First-principles data

1. Sc₄Pd₂AgAu (space group #166): r²SCAN bulk modulus 111 GPa
2. Mg6IrPt2 (space group P-3m1): r²SCAN bulk modulus 86 GPa
3. AgIrF₆ (space group #148): r²SCAN bulk modulus 20 GPa
4. Na₂UF₆ (space group #147): r2SCAN+U bulk modulus 63 GPa
5. Pd(NO₃)₂·2H₂O (space group #14): r2SCAN+rVV10 bulk modulus 27 GPa
6. MgIn₂Se₄ (space group #111): r2SCAN+rVV10 bulk modulus 37 GPa
7. SrLaAl (space group #63): r²SCAN bulk modulus 23 GPa
8. ZrPdAgAl (space group F-43m): r²SCAN bulk modulus 144 GPa
9. CaCu₂GaS₄ (space group #121): r²SCAN bulk modulus 65 GPa
10. Y₂Ni₁₅Zn₂ (space group #166): r²SCAN bulk modulus 168 GPa
11. Ti₃Mo₂Rh (space group #123): r²SCAN bulk modulus 191 GPa
12. Ca4CuIn12 (space group Im-3m): r²SCAN bulk modulus 47 GPa
13. AgBi2RuO6 (space group R3): r²SCAN bulk modulus 85 GPa
14. Cs₄RbBr₅ (space group #71): r2SCAN+rVV10 bulk modulus 14 GPa
15. LaMgInBi3 (space group P21/m): r2SCAN+rVV10 bulk modulus 39 GPa
16. CuSc₅Te₈ (space group #216): r2SCAN+rVV10 bulk modulus 54 GPa
17. BaIn₂Sb₂ (space group #194): r2SCAN+rVV10 bulk modulus 40 GPa
18. Ti₆ZnSb₂ (space group #189): r²SCAN bulk modulus 122 GPa
19. Zr₄FeZn (space group #124): r²SCAN bulk modulus 100 GPa
20. Zr2AuZn (space group P4/mmm): r²SCAN bulk modulus 121 GPa
21. La₄AuAsS₂ (space group #10): r2SCAN+rVV10 bulk modulus 75 GPa
22. Y2NiZn (space group P21/m): r²SCAN bulk modulus 67 GPa
23. Co₃CrN₄ (space group #121): r²SCAN bulk modulus 168 GPa
24. LaNiGeSi (space group #63): r²SCAN bulk modulus 107 GPa